Simulation summary

| compound | symmetry | case | method | computed band gap [eV] |
|---|---|---|---|---|
| tetragonal BaO2 | I4/mmm | uniaxial strain ε = +1.5% along [110] | SCAN0 | 4.77 |